Computed values

Nb2 cluster adsorbed on clean NiAl(110) (most stable structure located, not reacted with the substrate) was studied in r2SCAN+rVV10 (remark: this method missed its lab check), where its cluster binding energy per atom vs. separated adatoms on the surface (positive = bound) equals 0.58 eV, its E_detach (one atom to an isolated adatom) equals 1.16 eV, its formation energy per atom relative to the bulk metal equals 1.88 eV and its average energy per atom needed to remove all atoms of the cluster from the surface to vacuum as free atoms equals 4.88 eV.
a 4-atom Nb cluster on α-cristobalite SiO2(101) with 4.9 F per nm² (lowest form found, unreacted with the surface) was studied in rev-vdW-DF2 (remark: the same calculation in r2SCAN+rVV10 missed its lab check; rests on an intact structure that is metastable against reacting with the surface), where its cluster binding energy per atom vs. separated adatoms on the surface (positive = bound) equals 3.78 eV, its E_detach (one atom to an isolated adatom) equals 5.02 eV, its formation energy per atom relative to the bulk metal equals 3.11 eV and its fragmentation energy, N → 2 + 2 atoms, both fragments adsorbed equals 4.86 eV.
Within rev-vdW-DF2, Mo_4/m-ZrO2(-111) (clean surface) (most stable structure located, not reacted with the substrate) (remark: the same calculation in r2SCAN+rVV10 missed its lab check; rests on an intact structure that is metastable against reacting with the surface) is found to have a cluster binding energy per atom vs. separated adatoms on the surface (positive = bound) of 2.40 eV and an E_detach (one atom to an isolated adatom) of 3.37 eV.
Rh(111)-supported Sb3 cluster (most stable structure located, not reacted with the substrate) was studied in DFT (PBEsol) (remark: the same calculation in r2SCAN+rVV10 missed its lab check), where its cluster binding energy per atom vs. separated adatoms on the surface (positive = bound) equals -0.01 eV, its E_detach (one atom to an isolated adatom) equals -0.04 eV and its average energy per atom needed to remove all atoms of the cluster from the surface to vacuum as free atoms equals 5.00 eV.
a 4-atom gold nucleus on the surface of monolayer MoTe2 (most stable structure located, not reacted with the substrate) was studied in r2SCAN+rVV10 (remark: this method missed its lab check), where its cluster binding energy per atom vs. separated adatoms on the surface (positive = bound) equals 1.01 eV, its E_detach (one atom to an isolated adatom) equals 1.66 eV, its formation energy per atom relative to the bulk metal equals 1.42 eV, its average energy per atom needed to remove all atoms of the cluster from the surface to vacuum as free atoms equals 2.40 eV and its fragmentation energy, N → 2 + 2 atoms, both fragments adsorbed equals 1.40 eV.
the Co_n cluster (n = 6) on a clean wurtzite ZnO(10-10) slab (most stable structure located, not reacted with the substrate) was studied in HSE06+D3(BJ)//r2SCAN+rVV10 (remark: the same calculation in r2SCAN+rVV10 missed its lab check; a larger cell may hold a lower, longer shape; rests on an intact structure that is metastable against reacting with the surface; the program warned about an electronic state; the flat form isn't level), where its cluster binding energy per atom vs. separated adatoms on the surface (positive = bound) equals 0.51 eV, its average energy per atom needed to remove all atoms of the cluster from the surface to vacuum as free atoms equals 2.53 eV and its fragmentation energy, N → 4 + 2 atoms, both fragments adsorbed equals 1.35 eV.
Ru3 cluster adsorbed on clean InP(110) (lowest-energy configuration found, surface reaction allowed) was studied in r2SCAN+rVV10 (remark: this method missed its lab check; an atom lies within the surface; it reacts with the surface, and a lower structure may well be missing), where its cluster binding energy per atom vs. separated adatoms on the surface (positive = bound) equals 0.88 eV and its formation energy per atom relative to the bulk metal equals 0.90 eV.
Within r2SCAN+rVV10, a 4-atom Fe cluster on Cu(111) (lowest form found, unreacted with the surface) (remark: this method missed its lab check) is found to have a cluster binding energy per atom vs. separated adatoms on the surface (positive = bound) of 0.60 eV, an E_detach (one atom to an isolated adatom) of 0.91 eV, a formation energy per atom relative to the bulk metal of 1.26 eV, an average energy per atom needed to remove all atoms of the cluster from the surface to vacuum as free atoms of 3.62 eV and a fragmentation energy, N → 2 + 2 atoms, both fragments adsorbed of 1.73 eV.
a cluster of 3 iridium atoms on the tungsten (110) surface with half a monolayer of oxygen ordered (2×1) in threefold hollow sites (lowest-energy configuration found, surface reaction allowed) was studied in r2SCAN+rVV10 (remark: this method missed its lab check; may include a change of the surface itself; it reacts with the surface, and a lower structure may well be missing), where its cluster binding energy per atom vs. separated adatoms on the surface (positive = bound) equals 0.07 eV.
a 6-atom Ti cluster on the β-Si3N4(10-10) surface with NH2 and NH groups at 4.5 and 4.5 per nm², respectively (most stable structure located, not reacted with the substrate) was studied in DFT (PBEsol) (remark: the same calculation in r2SCAN+rVV10 missed its lab check; may include a change of the surface itself; rests on an intact structure that is metastable against reacting with the surface), where its cluster binding energy per atom vs. separated adatoms on the surface (positive = bound) equals 2.06 eV, its E_detach (one atom to an isolated adatom) equals 2.31 eV, its formation energy per atom relative to the bulk metal equals 1.93 eV, its average energy per atom needed to remove all atoms of the cluster from the surface to vacuum as free atoms equals 3.89 eV, its fragmentation energy, N → 4 + 2 atoms, both fragments adsorbed equals 2.24 eV and its fragmentation energy, N → 3 + 3 atoms, both fragments adsorbed equals 2.35 eV.
Within DFT (PBEsol), Ni_2/TiO2(110) (rutile, clean surface) (most stable structure located, not reacted with the substrate) (remark: the same calculation in r2SCAN+rVV10 missed its lab check; depends on the slab's thickness) is found to have a cluster binding energy per atom vs. separated adatoms on the surface (positive = bound) of 0.16 eV, an E_detach (one atom to an isolated adatom) of 0.32 eV, a formation energy per atom relative to the bulk metal of 2.12 eV and an average energy per atom needed to remove all atoms of the cluster from the surface to vacuum as free atoms of 3.34 eV.
Within r2SCAN+rVV10, Pd_5 cluster on the hydroxylated (-111) surface of monoclinic HfO2 with 2.3 nm⁻² terminal OH and 2.3 nm⁻² bridging OH (most stable structure located, not reacted with the substrate) (remark: this method missed its lab check) is found to have a cluster binding energy per atom vs. separated adatoms on the surface (positive = bound) of 0.16 eV, an average energy per atom needed to remove all atoms of the cluster from the surface to vacuum as free atoms of 2.89 eV and a fragmentation energy, N → 3 + 2 atoms, both fragments adsorbed of 1.59 eV.
2-atom zinc cluster on an unsupported MoS2 monolayer with one out of 16 upper-layer S atoms missing (most stable structure located, not reacted with the substrate) was studied in DFT (PBEsol) (remark: the same calculation in r2SCAN+rVV10 missed its lab check; each separated part has a vacancy of its own; the flat form isn't level), where its cluster binding energy per atom vs. separated adatoms on the surface (positive = bound) equals 0.00 eV and its E_detach (one atom to an isolated adatom) equals -0.01 eV.
Within r2SCAN+rVV10, a 5-atom Zn cluster on bare cubic TaN(100), distorted (lowest form found, unreacted with the surface) (remark: this method missed its lab check; a larger cell may hold a lower, longer shape; the slab's magnetism may be an artefact; a soft, vacancy-free slab, unlike the real crystal) is found to have a cluster binding energy per atom vs. separated adatoms on the surface (positive = bound) of 0.42 eV, an E_detach (one atom to an isolated adatom) of 0.90 eV, a formation energy per atom relative to the bulk metal of 0.46 eV, an average energy per atom needed to remove all atoms of the cluster from the surface to vacuum as free atoms of 1.23 eV and a fragmentation energy, N → 3 + 2 atoms, both fragments adsorbed of 0.93 eV.
a 5-atom In cluster on Si(111), with one CH3 on each top Si atom (lowest form found, unreacted with the surface) was studied in DFT (PBEsol) (remark: the same calculation in r2SCAN+rVV10 missed its lab check), where its cluster binding energy per atom vs. separated adatoms on the surface (positive = bound) equals 1.36 eV, its E_detach (one atom to an isolated adatom) equals 1.92 eV, its average energy per atom needed to remove all atoms of the cluster from the surface to vacuum as free atoms equals 1.58 eV and its fragmentation energy, N → 3 + 2 atoms, both fragments adsorbed equals 2.59 eV.
Within DFT (PBEsol), a 5-atom Zn cluster on Mo(110), with half a layer of O in threefold hollows (2×1) (lowest form found, unreacted with the surface) (remark: the same calculation in r2SCAN+rVV10 missed its lab check; a larger cell may hold a lower, longer shape; the flat form isn't level) is found to have a cluster binding energy per atom vs. separated adatoms on the surface (positive = bound) of 0.21 eV, a formation energy per atom relative to the bulk metal of 0.34 eV, an average energy per atom needed to remove all atoms of the cluster from the surface to vacuum as free atoms of 1.25 eV and a fragmentation energy, N → 3 + 2 atoms, both fragments adsorbed of -0.05 eV.